Calculated properties

Formula, Case, Method, Remark, Result
"GaN(0001), with H on three in four of the top Ga atoms", "recoil ejection of GaH from the surface, 1.05 nm² cell, 0 K, initial velocity along the outward normal given to the whole GaH unit, which is anchored by 3 Ga-N bonds and whose Ga sits 1.55 Å below the top atom", DFT-r2SCAN, on a coarse k-mesh that may miss the band edges, computed slab Eg before the momentum kick 2.70 eV
amorphous indium zinc oxide with an atomic In:Zn ratio of 1:5, "O atom (bonded to 1 In and 3 Zn; 3.83 Å from the defect) at an O vacancy holding two H (charge +2; as one H on metal and a hydroxyl; the missing O was bonded to 4 Zn; nearest metals Zn at 1.9 Å, Zn at 2.0 Å, Zn at 2.2 Å, Zn at 2.4 Å and Zn at 2.7 Å)", HSE06 on r2SCAN geometries, such values missed their lab check; a learned potential made the glass, ¹⁷O quadrupolar coupling constant C_Q 2.77 MHz